Compound  Space group  Functional  net magnetic moment μ [μB/atom]
LaNbO4  I4_1/amd  PBEsol  0.00
TlSrBiCl6  Imm2  r2SCAN+rVV10  0.00
Cs3As7  P1  r2SCAN  0.00
cubic K2TeBr6  -  r2SCAN+rVV10  0.00
BaTiB2O6  Pmn21  r2SCAN  0.00
LiI3  P-62m  r2SCAN+D4  0.00
BiHg4Se2Cl5  P2_1/c  r2SCAN+rVV10  0.00
SrMgHgP2  P2_1/m  r2SCAN  0.00
Hg3(BF4)F  C2  optB86b-vdW  0.00
NbPd2  Immm  r2SCAN  0.00
AcTe2  P4/nmm  LDA  0.00
Ca2RuH6  Fm-3m  r2SCAN+rVV10  0.00